Computed values

We ran HSE06+D3 on a two-dimensional crystal of S1 Se3 Sn2 in Cm (number of layers: 1) and found that its average nearest-neighbor distance is 2.635 angstrom, its vertical height h between the lowest and highest atoms is 3.164 angstrom, its lattice parameter a is 3.772 angstrom and its length of lattice vector b is 6.522 angstrom.
We ran DFT-PBEsol on an Er substitutional on Ti in C54 titanium disilicide in Fddd (1 in every 12 substituted) and found that its lattice parameter a is 4.798 angstrom, its length of lattice vector b is 8.236 angstrom, its c is 8.578 angstrom, its average distance from the dopant site to its 10 nearest neighbors is 2.751 angstrom and its relative change in volume per atom is 2.457 %.
We ran HISS on SrAg2GaS4 in I-42m and found that its D(E) averaged from about 0.2 eV below to about 0.2 eV above EF is 0.315 states/eV per atom.
We ran SCAN+rVV10 on Fe3 Mn2 Ni2 in C2/m (remark: not the ground state) and found that its magnetic moment is 2.14 μB/atom.
When Zn substituting for Mn in Mn2FeCo in I4/mmm (1 in 16) is calculated with DFT-PBEsol (remark: doubtful), the D(E) averaged from about 0.4 eV below to about 0.4 eV above EF is 1.004 states/eV per atom, the spin polarisation of the electronic states near the Fermi level is -11.82 %, the net magnetic moment of the simulation cell (spin only) is 9.667 μ_B and the largest atomic spin magnetic moment is 2.107 μ_B.
We ran DFT (LDA) on ZnCuW2S8 in C2 (remark: doubtful: it includes the strain energy of another functional's geometry) and found that its formation energy per atom is -0.45 eV atom⁻¹.
When Pd1 S4 U2 in Fdd2 is calculated with DFT-r2SCAN, the largest atomic spin magnetic moment is 2.059 μ_B.
When a neutral vacant Nb site (next to 4 Nb and 4 W) in Mo2 Nb3 W1 in Cmmm (24-atom cell, μi = μi(pure element)) is calculated with r2SCAN+SOC (remark: doubtful: it includes the strain energy of another functional's geometry), the energy of formation is 3.76 eV.
We ran DFT-HSE06 on Sn6 Te5 in C2/m and found that its D(E) averaged from about 0.4 eV below to about 0.4 eV above EF is 0.345 states/eV per atom.
When the (100) surface of As1 Ga5 N2 P2 in Imm2 (slab thickness = 7.3 Å) is calculated with DFT-HSE06, the theoretical bandgap is 1.13 eV.
We ran DFT-HSE06 on Sc2 Se1 Te1 in P63/mmc and found that its D(E) averaged from about 0.4 eV below to about 0.4 eV above EF is 0.340 states/eV per atom.
When YZrN2 in R-3m is calculated with DFT (LDA) (remark: doubtful: it includes the strain energy of another functional's geometry), the formation energy per atom is -2.40 eV atom⁻¹.